AlBN2 [P-4m2] | GLLB-SC | electron effective mass m* 0.45 m_0
Li2BaSnO4 [I-42m] | PBEsol | electron effective mass m* 0.44 m_0
CH4N2O [P21212], at 1 GPa | rVV10 (remark: doubtful) | electron effective mass m* 2.01 m_0
Na2InAlSe4 [I-4] | OFR2 | electron effective mass m* 0.25 m_0
ordered Hg0.5Zn0.5O [R-3m], -2.4% biaxial strain in the (10-10) plane, other dimensions held | optB88-vdW | electron effective mass m* 0.37 m_0
Na3LiGa4C4 [P-6m2] | HSE06 (remark: doubtful) | electron effective mass m* 0.38 m_0
Y3ScO6 [R3], -0.8% uniaxial strain along [0001] | AK13 | electron effective mass m* 2.66 m_0
Li8SnPbO8 [Amm2] | PBEsol | electron effective mass m* 0.53 m_0
ScInAlN3 [P3m1] | LAK | electron effective mass m* 0.33 m_0
Li6PO5I [F-43m], +3% biaxial strain in the (001) plane | GLLB-SC | electron effective mass m* 0.53 m_0
HAlSO5 [C2/c] | PBEsol | electron effective mass m* 0.49 m_0
InBiSSe2 [P3m1] | optB88-vdW (remark: doubtful) | electron effective mass m* 0.18 m_0
theta-Al2O3 [C2/m], +3.6% uniaxial strain along [100], other dimensions held | BEEF-vdW | electron effective mass m* 0.37 m_0
CsInSe [P4/nmm] | rMS-RPBEl | electron effective mass m* 0.48 m_0
C4H8Cl2N8Zn [P21/c], at 3 GPa | HSE06+D3(BJ) | electron effective mass m* 2.09 m_0
MgBi2O4 [C2/m], on the lattice of CdBi2O4 | HISS (remark: doubtful) | electron effective mass m* 0.52 m_0